{"formula": "La4Sb3Te", "sg": "P2/c", "xc": "r2SCAN+rVV10", "average net Bader charge per La atom [e]": 1.58, "average net Bader charge per Sb atom [e]": -1.66, "average net Bader charge per Te atom [e]": -1.36}
{"formula": "Pd2SbTe3", "sg": "No. 164", "xc": "r2SCAN meta-GGA", "average net Bader charge per Pd atom [e]": -0.25, "average net Bader charge per Sb atom [e]": 0.38, "average net Bader charge per Te atom [e]": 0.04}
{"formula": "C14H18N4", "sg": "No. 7", "xc": "r2SCAN+rVV10", "average net Bader charge per C atom [e]": 0.21, "average net Bader charge per H atom [e]": 0.06, "average net Bader charge per N atom [e]": -1.00}
{"formula": "Y2Ta2GeSi", "sg": "P4mm", "xc": "r2SCAN meta-GGA", "average net Bader charge per Y atom [e]": 1.51, "average net Bader charge per Ta atom [e]": 0.40, "average net Bader charge per Ge atom [e]": -1.89, "average net Bader charge per Si atom [e]": -1.92}